{"compound": "rhombohedral BaC₃Si", "space_group": "R3̄m", "method": "r2SCAN", "volume per atom [A^3/atom]": 16}
{"compound": "cubic Mo₂O₃ (molybdenum(III) oxide)", "space_group": "Ia3̄", "method": "r2SCAN+U", "average surface energy of the equilibrium crystal shape [J m-2]": 1.28, "flatness of the equilibrium crystal shape": 1, "equilibrium crystal shape (ECS) elongation": 1, "sphericity of the Wulff shape": 0.89, "formation energy ΔE_f for a 5 nm crystallite [eV/atom]": -1.706}
{"compound": "RbAlTaO3F3", "space_group": "Ima2", "method": "HSE06", "theoretical minimum direct band gap [eV]": 6.54}
{"compound": "pyrochlore manganese pyroantimonate", "method": "r2SCAN+U", "modulus of rigidity (G) [GPa]": 97, "Young's modulus E [GPa]": 246}
{"compound": "Y2RuTe2", "space_group": "P-3m1", "method": "r2SCAN+rVV10", "volumetric mass density [g/cc]": 6.34, "cohesive energy E_c [eV/atom]": 4.69, "electronic density of states at the Fermi level N(E_F) [per eV per atom]": 0.31}
{"compound": "orthorhombic NiSi₃Y₂", "space_group": "Fmmm", "method": "r2SCAN", "incompressibility [GPa]": 112}
{"compound": "monoclinic Mo₂O₄Zn", "space_group": "C2/c", "method": "r2SCAN", "volume per atom [A^3/atom]": 11}
{"compound": "cubic Al₆FeGe₄S₁₂", "space_group": "I4̄3m", "method": "r2SCAN+rVV10", "incompressibility [GPa]": 68}
{"compound": "rhombohedral Al₁₇H₃P₁₈", "space_group": "R3m", "method": "r2SCAN", "decomposition energy (negative if stable) [meV/atom]": 29}
{"compound": "CuGaAlO3(OH)", "space_group": "Pmn21", "method": "HSE06", "theoretical minimum direct band gap [eV]": 3.60}
{"compound": "tetragonal Sc₂Si₂W", "space_group": "P4/mbm", "method": "r2SCAN", "volume per atom [A^3/atom]": 17}
{"compound": "cubic Ag₆Al₈S₁₅", "space_group": "F23", "method": "HSE06", "theoretical bandgap [eV]": 2.5}
{"compound": "orthorhombic AlCu₃Er₃Si₂", "space_group": "Cmc2₁", "method": "r2SCAN", "remark": "4f moments left out", "net magnetization [μB/atom]": 0.0}
{"compound": "Rb5Ga12Ge14As8", "space_group": "F-43m", "method": "r2SCAN+rVV10", "volumetric mass density [g/cc]": 5.04, "decomposition energy (negative if stable) [meV/atom]": 62, "cohesive energy E_c [eV/atom]": 3.35, "electronic density of states at the Fermi level N(E_F) [per eV per atom]": 0.06}
{"compound": "orthorhombic Al₂SiZr₃", "space_group": "Pnma", "method": "r2SCAN", "mean E_vac for a set of vacancies [eV]": 2.68}
{"compound": "tetragonal BaLiN", "space_group": "P4₂/mmc", "method": "r2SCAN", "volume per atom [A^3/atom]": 21}
{"compound": "rhombohedral Mo₆O₂₁Sc₂", "space_group": "R3̄", "method": "r2SCAN", "volume per atom [A^3/atom]": 16}
{"compound": "rhombohedral N₂Sn₂Zr₃ (0001)", "space_group": "R3̄m", "method": "learned potential, on a structure that it relaxed and DFT didn't", "H adsorption energy from a machine-learned potential (geometry optimized with that potential, not DFT) [eV]": 0.08, "adsorption energy of OH predicted by a machine-learned interatomic potential on its own optimized structure, with no DFT optimization [eV]": 0.17, "MLIP adsorption energy of H relative to that of OH (MLIP-relaxed structure, no DFT relaxation) [eV]": -0.08}
{"compound": "monoclinic Al₇As₉BFeO₃₆", "space_group": "C2", "method": "r2SCAN+U", "theoretical bandgap [eV]": 3.6}
{"compound": "rhombohedral IrLaO₆Rb₃", "space_group": "R3̄c", "method": "PBEsol", "incompressibility [GPa]": 45}
{"compound": "orthorhombic B₃GaMo₂W", "space_group": "Cmcm", "system": "neutral vacancy on the gallium sublattice (V_{Ga}), Ga-rich", "method": "r2SCAN", "energy of formation [eV]": 0.1}
{"compound": "Sn2ClF5", "space_group": "P1", "method": "optB86b-vdW", "exfoliation energy normalised by in-plane area [meV Å⁻²]": 31.7}
{"compound": "tetragonal BeMgSe₂", "space_group": "I4̄2d", "method": "HSE06 with spin-orbit coupling where it matters, at 300 K", "hole density-of-states effective mass (HSE06) [m₀]": 0.84}
{"compound": "Al(SO4)F", "space_group": "P-1", "method": "r2SCAN", "theoretical minimum direct band gap [eV]": 7.31}